Calculated properties

ScRhZrRuTe2(11-20) surface (R3m, #160) / r²SCAN (remark: on (11−20), C next to Ru and Zr, H to Ru) / energy barrier for CH4 dissociation from the molecularly adsorbed state (r²SCAN) 0.51 eV / ΔE‡_diss from CH4(g) (r²SCAN) 0.26 eV / r²SCAN transition state energy for dissociative chemisorption of CH4 0.26 eV
cubic zinc nitride(111) surface / r²SCAN (remark: on (111), C next to Zn, H to N and Zn) / energy barrier for CH4 dissociation from the molecularly adsorbed state (r²SCAN) 0.96 eV / ΔE‡_diss from CH4(g) (r²SCAN) 0.87 eV / r²SCAN transition state energy for dissociative chemisorption of CH4 0.87 eV
Sr10Al4Si6O(001) surface (Immm, #71) / r²SCAN (remark: on (001), C next to Sr, H to Si and Sr) / energy barrier for CH4 dissociation from the molecularly adsorbed state (r²SCAN) 1.19 eV / ΔE‡_diss from CH4(g) (r²SCAN) 1.06 eV / r²SCAN transition state energy for dissociative chemisorption of CH4 1.06 eV
Ag2HgSnTe3S(010) surface (Cm, #8) / r²SCAN (remark: on (010), C next to Ag, H to Ag and Te) / energy barrier for CH4 dissociation from the molecularly adsorbed state (r²SCAN) 2.21 eV / ΔE‡_diss from CH4(g) (r²SCAN) 2.1 eV / r²SCAN transition state energy for dissociative chemisorption of CH4 2.10 eV
La3Ir2Cu(001) surface (Pnma, #62) / r²SCAN (remark: on (001), C next to La, H to Ir and La) / energy barrier for CH4 dissociation from the molecularly adsorbed state (r²SCAN) 0.98 eV / ΔE‡_diss from CH4(g) (r²SCAN) 0.84 eV / r²SCAN transition state energy for dissociative chemisorption of CH4 0.84 eV
Mg14Rh6IrCu21(111) surface (P-1, #2) / r²SCAN (remark: on the IrCu20 side of (111), next to Ir) / energy barrier for CH4 dissociation from the molecularly adsorbed state (r²SCAN) 0.44 eV / ΔE‡_diss from CH4(g) (r²SCAN) 0.32 eV / r²SCAN transition state energy for dissociative chemisorption of CH4 0.32 eV
TaNbIr(001) surface (Cmmm, #65) / r²SCAN (remark: on the Nb6Ir5 side of (001), next to Nb) / energy barrier for CH4 dissociation from the molecularly adsorbed state (r²SCAN) 0.28 eV / r²SCAN transition state energy for dissociative chemisorption of CH4 -0.02 eV
Lu20Pa3HfZrAl15C32(001) surface (Cm, #8) / r²SCAN (remark: on the ZrAl7 side of (001), C next to Zr, H to C and Zr) / energy barrier for CH4 dissociation from the molecularly adsorbed state (r²SCAN) 1.02 eV / ΔE‡_diss from CH4(g) (r²SCAN) 0.66 eV / r²SCAN transition state energy for dissociative chemisorption of CH4 0.66 eV
keithconnite (Pd20Te7), (01-12)-oriented surface / r²SCAN (remark: on (01−12), next to Pd) / energy barrier for CH4 dissociation from the molecularly adsorbed state (r²SCAN) 0.92 eV / ΔE‡_diss from CH4(g) (r²SCAN) 0.73 eV / energy of dissociatively adsorbed CH4 with adjacent fragments, using the r²SCAN functional 0.45 eV / r²SCAN transition state energy for dissociative chemisorption of CH4 0.73 eV
Y3Zr2Sn2Sb (I4/mmm), (001) surface / r²SCAN (remark: on the Y side of (001), C next to Y, H to Sn and Y) / energy barrier for CH4 dissociation from the molecularly adsorbed state (r²SCAN) 1.59 eV / ΔE‡_diss from CH4(g) (r²SCAN) 1.41 eV / r²SCAN transition state energy for dissociative chemisorption of CH4 1.41 eV
Cr3Nb9S16(010) surface (P21, #4) / r²SCAN (remark: on the CrNb side of (010), next to Nb) / energy barrier for CH4 dissociation from the molecularly adsorbed state (r²SCAN) 0.27 eV / r²SCAN transition state energy for dissociative chemisorption of CH4 -0.22 eV
KW5ReAsTe7(001) surface (P1, #1) / r²SCAN (remark: on the K side of (001), next to Re) / energy barrier for CH4 dissociation from the molecularly adsorbed state (r²SCAN) 0.83 eV / ΔE‡_diss from CH4(g) (r²SCAN) 0.71 eV / r²SCAN transition state energy for dissociative chemisorption of CH4 0.71 eV
Eu2BeSi3(10-14) surface (P63/mmc, #194) / r²SCAN (remark: on (10−14), C next to Eu, H to Be and Eu) / energy barrier for CH4 dissociation from the molecularly adsorbed state (r²SCAN) 0.93 eV / ΔE‡_diss from CH4(g) (r²SCAN) 0.74 eV / energy of dissociatively adsorbed CH4 with adjacent fragments, using the r²SCAN functional 0.21 eV / r²SCAN transition state energy for dissociative chemisorption of CH4 0.74 eV
BaAc2O4(01-15) surface (R-3m, #166) / r²SCAN (remark: on (01−15), C next to Ac and Ba, H to Ac, Ba and O) / energy barrier for CH4 dissociation from the molecularly adsorbed state (r²SCAN) 0.66 eV / ΔE‡_diss from CH4(g) (r²SCAN) 0.51 eV / r²SCAN transition state energy for dissociative chemisorption of CH4 0.51 eV